Compound  Symmetry  Method  Result
PtAl6Si2  P-62m  r2SCAN  electron occupation of the 5d subshell per platinum atom 9.0; mean energy of the filled platinum 5d states measured from the Fermi level -5.39 eV; electron occupation of the 3p subshell per aluminum atom 1.9; mean energy of the filled aluminum 3p states measured from the Fermi level -5.20 eV; electron occupation of the 3p subshell per silicon atom 3.1; mean energy of the filled silicon 3p states measured from the Fermi level -4.14 eV
monoclinic KCuScF6  C2, no. 5  r²SCAN+U  magnitude of C_Q(Cu) 136 MHz; frequency of the uppermost Cu NQR line 68.1 MHz; Sc-site V_zz 2.31 ×10²¹ V/m²; η_Q(Sc) 0.61; magnitude of C_Q(Sc) 12.3 MHz; frequency of the uppermost Sc NQR line 2.54 MHz
BaFe(PO4)2  C2/m  r²SCAN+U  Fermi-level density of states 0.24 per eV per atom
trigonal RbGeVI6  P312, no. 149  r²SCAN+U+rVV10 shifted to the HSE06 gap  ordinary index n_o at 589 nm (E ⊥ c) 2.36; refractive index n in the crystallographic c direction at λ = 589 nm 2.31
monoclinic NaCePu2Se4  P2/m, no. 10  r²SCAN+rVV10  Drude plasma energy ħΩ_p 0.86 eV; √⟨v_F²⟩ 1.30 ×10⁵ m/s; interconnect figure of merit ρλ 91.6 ×10⁻¹⁶ Ω m²; smallest intraband plasma frequency 0.24 eV; highest plasma frequency ω_p in any direction 1.41 eV; resistivity × MFP along the best axis 34.3 ×10⁻¹⁶ Ω m²
Hf2TiNi3PdAs4  Pm  r2SCAN  Drude plasma energy ħΩ_p 0.86 eV; √⟨v_F²⟩ 1.96 ×10⁵ m/s; interconnect figure of merit ρλ 138 ×10⁻¹⁶ Ω m²; smallest intraband plasma frequency 0.55 eV; highest plasma frequency ω_p in any direction 1.11 eV; resistivity × MFP along the best axis 80.7 ×10⁻¹⁶ Ω m²
Hf3S4  Cmmm  r2SCAN  wavelength of the dip in reflectivity 400 nm; R_min at the reflectivity dip 13 %
Ir5Pt  Cmmm  r2SCAN  electron occupation of the 5d subshell per iridium atom 7.8; mean energy of the filled iridium 5d states measured from the Fermi level -3.93 eV; electron occupation of the 5d subshell per platinum atom 8.8; mean energy of the filled platinum 5d states measured from the Fermi level -4.47 eV
monoclinic ordered CdI0.5Cl1.5  C2/m, no. 12  r²SCAN+rVV10  average volume per atom 28 A^3/atom
C22H32N2O11  P1  r²SCAN+rVV10  electron occupation of the 2p subshell per nitrogen atom 3.9; occupied N 2p band center relative to the valence band maximum -6.79 eV
TlAc2CoO6  P4mm  r²SCAN+U  mean Tl Bader volume 16.3 Å^3; mean Co Bader volume 8.7 Å^3; mean Ac Bader volume 22.8 Å^3; mean O Bader volume 13.9 Å^3
monoclinic Sr2GeS8O28  P21/c, no. 14  r²SCAN shifted to the HSE06 gap  n_∞ 1.57; high-frequency dielectric constant 2.48; n at 589 nm 1.59; long-wavelength Δn 0.003; optical anisotropy Δn (589 nm) 0.004; Abbe number (ν_d) 73